| crystal | symmetry | system | theory | result |
|---|---|---|---|---|
| Pt4Si3Sr2 | C2 | - | HISS | density of states N(E) averaged over approximately E_F ± 0.4 eV 0.416 states/eV per atom |
| Ca2RhAgN | P4/mmm | neutral Ag vacancy, 30-atom cell, from the pure elements | r²SCAN | ΔE_f 0.49 eV |